First-principles data

rev-vdW-DF2 predicts that tetragonal Mo-W-Ru compound Mo4WRu (P4/mmm) (cell parameters taken from Ta4WRu) has a mean density of states in a window of roughly ±0.2 eV centred on E_F of 1.059 states/eV per atom. DD-r2SCANH+SOC predicts that monoclinic Li2ThBr2I4 (C2/m) has a computed smallest direct gap of 5.263 eV. DFT (PBEsol) predicts that rhombohedral ThCdNAs (R-3m) (uniaxial strain ∥ [11-20]: -1.5%) has a lowest optical phonon frequency at Γ (imaginary shown as negative) of 62.15 cm⁻¹. r2SCAN+D3(BJ) gives CuF3 (C2/m) (-2.4% biaxial strain in the (001) plane) (remark: doubtful) a cell length c of 4.799 Å and a strain perpendicular to the (001) plane of 1.584 %.